Calculated properties

low-density a-InGaZnO4 model with ρ = 5.53 g·cm⁻³, O atom (neighbours Ga at 1.85 Å (which has 4 O), Zn at 2.06 Å (5 O), In at 2.18 Å (5 O); 1.74 Å from the defect) at an O vacancy (charge +2; the missing O was bonded to 2 In and 2 Zn; nearest metals In at 2.0 Å, Zn at 2.5 Å, In at 2.6 Å, Zn at 3.1 Å and Zn at 3.3 Å); r²SCAN with half a core hole (remark: such values missed their lab check; a learned potential made the glass; includes a lasting rearrangement of the glass); E_onset(with defect) − E_onset(without defect) for the same atom's O K-edge absorption -1.07 eV; O K-edge NEXAFS centroid shift referenced to the same atom without the defect -0.55 eV